{"compound": "SnCd₂GeO₆", "space_group": "No. 146", "method": "DFT (PBE)", "mass density [g/cm3]": 7.163, "⟨d_NN⟩ [Å]": 2.014, "cell parameter a [Å]": 5.483, "c [Å]": 13.68, "mean distance between the cadmium site and the 3 closest atoms [Å]": 2.224}
{"compound": "AlGaYN₃", "space_group": "No. 44", "method": "DFT (PBE)", "mass density [g/cm3]": 5.630, "⟨d_NN⟩ [Å]": 2.101, "cell parameter a [Å]": 3.104, "lattice constant b [Å]": 4.635, "c [Å]": 9.336, "mean distance between the yttrium site and the 6 closest atoms [Å]": 2.334}
{"compound": "Al3PAsSb", "space_group": "Cm", "method": "DFT (PBE)", "mass density [g/cm3]": 3.458, "⟨d_NN⟩ [Å]": 2.462, "cell parameter a [Å]": 21.37, "lattice constant b [Å]": 4.117, "c [Å]": 7.141, "β angle of the conventional unit cell [deg]": 109.4}
{"compound": "Sn₂CaBaO₆", "space_group": "No. 6", "method": "DFT (PBEsol)", "mass density [g/cm3]": 6.224, "⟨d_NN⟩ [Å]": 2.151, "cell parameter a [Å]": 4.091, "lattice constant b [Å]": 5.768, "c [Å]": 5.776, "β angle of the conventional unit cell [deg]": 90.68}
{"compound": "CdI2-type NiTe₂", "measured": "density = 7.73 g/cm³ (CdI2 type), a = 3.861, c = 5.297 Å (CdI2 type)", "method": "PBE+D3(BJ)", "mass density [g/cm3]": 7.984, "⟨d_NN⟩ [Å]": 2.575, "cell parameter a [Å]": 3.837, "c [Å]": 5.121, "mean distance between the nickel site and the 6 closest atoms [Å]": 2.575}
{"compound": "TiBaN₂", "space_group": "No. 187", "method": "DFT (PBE)", "mass density [g/cm3]": 4.761, "⟨d_NN⟩ [Å]": 2.382, "cell parameter a [Å]": 4.246, "c [Å]": 4.764, "mean distance between the barium site and the 5 closest atoms [Å]": 2.424}
{"compound": "B2 ZnAg", "measured": "a = 3.162 Å (CsCl type (B2))", "method": "DFT (PBEsol)", "mass density [g/cm3]": 9.488, "⟨d_NN⟩ [Å]": 2.700, "cell parameter a [Å]": 3.118, "mean distance between the silver site and the 8 closest atoms [Å]": 2.700}
{"compound": "SnInAu₉Sb", "space_group": "No. 99", "method": "DFT (PBE)", "mass density [g/cm3]": 15.08, "⟨d_NN⟩ [Å]": 2.984, "cell parameter a [Å]": 4.219, "c [Å]": 13.16, "mean distance between the gold site and the 12 closest atoms [Å]": 3.024}
{"compound": "hcp Ir", "space_group": "No. 194", "measured": "Ir (Fm-3m): density = 22.4 g/cm³ (298 K, rounded value)", "method": "DFT (PBE)", "mass density [g/cm3]": 21.96, "⟨d_NN⟩ [Å]": 2.732, "cell parameter a [Å]": 2.747, "c [Å]": 4.450, "mean distance between the iridium site and the 12 closest atoms [Å]": 2.739}
{"compound": "ScGaO₃", "space_group": "No. 12", "method": "DFT (PBEsol)", "mass density [g/cm3]": 4.936, "⟨d_NN⟩ [Å]": 1.951, "cell parameter a [Å]": 11.05, "lattice constant b [Å]": 3.068, "c [Å]": 6.688, "β angle of the conventional unit cell [deg]": 105.1}
{"compound": "ZnMgGe₂O₆", "space_group": "No. 15", "method": "DFT (r2SCAN)", "mass density [g/cm3]": 4.980, "⟨d_NN⟩ [Å]": 1.802, "cell parameter a [Å]": 9.689, "lattice constant b [Å]": 9.003, "c [Å]": 5.176, "β angle of the conventional unit cell [deg]": 102.2}
{"compound": "Pb2NbWO6", "space_group": "P4/mmm", "system": "at 8 GPa", "method": "DFT (r2SCAN)", "mass density [g/cm3]": 10.33, "⟨d_NN⟩ [Å]": 2.152, "mean distance between the lead site and the 12 closest atoms [Å]": 2.818}
{"compound": "MgSiN₂", "space_group": "No. 156", "measured": "MgSiN2 (Pna21): density = 3.12 g/cm³ (X-ray density, X-ray powder diffraction)", "method": "DFT (PBE)", "mass density [g/cm3]": 3.011, "⟨d_NN⟩ [Å]": 1.793, "cell parameter a [Å]": 3.108, "c [Å]": 5.299, "mean distance between the magnesium site and the 4 closest atoms [Å]": 2.017}
{"compound": "HfSiO₄", "space_group": "No. 216", "system": "biaxially strained by -2.25% in the (001) plane", "measured": "unstrained HfSiO4 (hafnon (zircon type), I41/amd): density = 6.97 g/cm³", "method": "DFT (PBE)", "mass density [g/cm3]": 3.246, "⟨d_NN⟩ [Å]": 1.679, "minimum first-shell distance around Hf [Å]": 1.930, "maximum distance from Hf to its first-shell neighbors [Å]": 1.930, "out-of-plane strain ε_⊥ for the (001) orientation [%]": 3.405}
{"compound": "Hf₅B₄N", "space_group": "No. 166", "method": "DFT (r2SCAN)", "mass density [g/cm3]": 11.74, "⟨d_NN⟩ [Å]": 2.366, "cell parameter a [Å]": 3.340, "c [Å]": 41.74, "mean distance between the boron site and the 6 closest atoms [Å]": 2.391}
{"compound": "AlFeY₂O₆", "space_group": "No. 225", "method": "DFT (PBE)", "mass density [g/cm3]": 5.735, "⟨d_NN⟩ [Å]": 2.007, "cell parameter a [Å]": 7.447, "mean distance between the yttrium site and the 12 closest atoms [Å]": 2.633}
{"compound": "ordered Mg₀.₅Cd₀.₅Te", "space_group": "No. 122", "method": "DFT (PBE)", "mass density [g/cm3]": 4.606, "⟨d_NN⟩ [Å]": 2.830, "cell parameter a [Å]": 6.557, "c [Å]": 13.15, "shortest Cd nearest-neighbor distance [Å]": 2.866}
{"compound": "ZrSiCSn", "space_group": "No. 156", "method": "DFT (PBE)", "remark": "doubtful: the cell's symmetry or starting geometry may have kept it from a lower structure", "mass density [g/cm3]": 5.371, "⟨d_NN⟩ [Å]": 2.146, "cell parameter a [Å]": 3.365, "c [Å]": 7.882, "mean distance between the zirconium site and the 3 closest atoms [Å]": 2.828}
{"compound": "BiYLi₂S₄", "space_group": "No. 12", "method": "DFT (PBEsol)", "mass density [g/cm3]": 4.517, "⟨d_NN⟩ [Å]": 2.703, "cell parameter a [Å]": 12.46, "lattice constant b [Å]": 3.890, "c [Å]": 6.787, "β angle of the conventional unit cell [deg]": 100.4}
{"compound": "Pd₂Pt₄Ge₃", "space_group": "No. 38", "method": "DFT (PBE)", "mass density [g/cm3]": 14.31, "⟨d_NN⟩ [Å]": 2.537, "cell parameter a [Å]": 3.485, "lattice constant b [Å]": 11.75, "c [Å]": 6.865, "mean distance between the palladium site and the 4 closest atoms [Å]": 2.529}
{"compound": "ScNa₃I₆", "space_group": "No. 225", "method": "DFT (PBE)", "mass density [g/cm3]": 3.418, "⟨d_NN⟩ [Å]": 3.167, "cell parameter a [Å]": 11.94, "average Na-site bond length (first coordination sphere) [Å]": 3.996}
{"compound": "AuMnP", "space_group": "No. 189", "method": "DFT (PBE)", "mass density [g/cm3]": 9.517, "⟨d_NN⟩ [Å]": 2.468, "cell parameter a [Å]": 6.791, "c [Å]": 3.708, "mean distance between the gold site and the 4 closest atoms [Å]": 2.564}
{"compound": "AlP", "space_group": "No. 187", "measured": "AlP (cubic, F-43m): density = 2.4 g/cm³ (300 K)", "method": "DFT (r2SCAN)", "mass density [g/cm3]": 2.905, "⟨d_NN⟩ [Å]": 2.550, "cell parameter a [Å]": 3.559, "c [Å]": 3.020, "shortest Al nearest-neighbor distance [Å]": 2.550}
{"compound": "AlMnLa₂O₆", "space_group": "No. 123", "method": "DFT (PBE)", "mass density [g/cm3]": 6.602, "⟨d_NN⟩ [Å]": 2.073, "cell parameter a [Å]": 3.866, "c [Å]": 7.671, "mean distance between the manganese site and the 6 closest atoms [Å]": 1.942}
{"compound": "InP", "system": "biaxially strained by +2% in the (001) plane", "measured": "unstrained InP (zincblende, F-43m): density = 4.783 g/cm³", "method": "DFT (PBEsol)", "mass density [g/cm3]": 4.710, "⟨d_NN⟩ [Å]": 2.557, "minimum first-shell distance around P [Å]": 2.557, "maximum distance from P to its first-shell neighbors [Å]": 2.557, "out-of-plane strain ε_⊥ for the (001) orientation [%]": -2.279}
{"compound": "ZnMgPF", "space_group": "No. 187", "method": "DFT (PBEsol)", "mass density [g/cm3]": 3.396, "⟨d_NN⟩ [Å]": 2.268, "cell parameter a [Å]": 3.929, "c [Å]": 5.109, "mean distance between the phosphorus site and the 5 closest atoms [Å]": 2.383}
{"compound": "ordered WSe₁.₅Te₀.₅", "space_group": "No. 164", "method": "rev-vdW-DF2", "mass density [g/cm3]": 9.313, "⟨d_NN⟩ [Å]": 2.582, "cell parameter a [Å]": 3.359, "c [Å]": 26.72}
{"compound": "AlTlPAs", "space_group": "No. 160", "method": "DFT (LDA)", "mass density [g/cm3]": 5.748, "⟨d_NN⟩ [Å]": 2.471, "cell parameter a [Å]": 4.088, "c [Å]": 20.20, "mean distance between the thallium site and the 4 closest atoms [Å]": 2.591}
{"compound": "Ga3AlN4", "space_group": "P-4m2", "method": "DFT (PBEsol)", "mass density [g/cm3]": 5.445, "⟨d_NN⟩ [Å]": 1.927, "cell parameter a [Å]": 3.161, "c [Å]": 8.916, "mean distance between the nitrogen site and the 4 closest atoms [Å]": 1.934}
{"compound": "cubic Laves phase Al₂Ca", "measured": "density = 2.405 g/cm³ (X-ray density), a = 8.04 Å (C15 (Cu2Mg type), diffraction)", "method": "DFT (r2SCAN)", "mass density [g/cm3]": 2.458, "⟨d_NN⟩ [Å]": 2.984, "cell parameter a [Å]": 7.980, "shortest Al nearest-neighbor distance [Å]": 2.821}
{"compound": "Cu4In7Sb", "space_group": "R3m", "method": "DFT (PBE)", "mass density [g/cm3]": 7.373, "⟨d_NN⟩ [Å]": 2.762, "cell parameter a [Å]": 4.535, "c [Å]": 44.74, "mean distance between the copper site and the 8 closest atoms [Å]": 2.784}
{"compound": "SnTiSe4", "space_group": "P-3m1", "method": "PBE+D3(BJ)", "mass density [g/cm3]": 5.925, "⟨d_NN⟩ [Å]": 2.673, "cell parameter a [Å]": 3.645, "c [Å]": 23.51, "mean distance between the titanium site and the 6 closest atoms [Å]": 2.605}